We ran r2SCAN on r2SCAN+rVV10 geometries on a surface W atom (bonded to 10 W, and to C and Al of the adsorbate; 0.1 Å above the adsorbate-free surface's top heavy atom) beside intact adsorbed AlMe2Cl on bare W(110) slab (adsorbate coverage of 0.88 per nm²) (remark: at best metastable, as a reacted form is lower) and found that its Bader charge of W (ground state) is 0.12 e and its Bader charge of W (with the core hole, counting its charge) is -0.50 e. We ran r²SCAN on an added W atom in orthorhombic RhSi [Pnma] (on a Rh site, having kicked out the Rh atom) and found that its Bader charge of W is 0.56 e, its magnetic moment of W is 0.46 μB, its relaxation volume is 24.1 Å³, its shortest W-Si distance is 2.47 Å and its shortest W-Rh distance is 2.48 Å. We ran r2SCAN on r2SCAN+rVV10 geometries on a W atom (in C8H19N2OW; bonded to 2 N and O, and to 2 O of the surface) of the adsorbed product of the step O-W(NtBu)2(NMe2)* + H2O → O-W(NtBu)2(OH)* + HNMe2 (earlier: W(NtBu)2(NMe2)2 binds at O-H and loses NMe2 as HNMe2) on amorphous InGaZnO4 with a surface OH density of 6.9 nm⁻² (adsorbate coverage of 0.86 per nm²) (remark: one small patch, and a learned potential made the glass; the surface is metastable, as it has a lower form; the product may have lower forms) and found that its Bader charge of W (ground state) is 2.67 e, its Bader charge of W (with the core hole, counting its charge) is 2.44 e and its adsorbate's gain of Bader electrons with the core hole (which overstates the charge transfer) is 0.41. When a W atom (bonded to 1 H at 1.90 Å, 1 O at 2.30 Å and 7 W at 2.63 to 3.12 Å; bonded to the added H; in the electrode's outer plane) at interstitial H (1.3 Å outside the electrode's outer plane) in a stack of monoclinic HfO2(010) between W(110) electrodes with 5.6 more O per nm² is calculated with r²SCAN (remark: one small model of the interface), the Bader charge of W (ground state) is 0.34 e.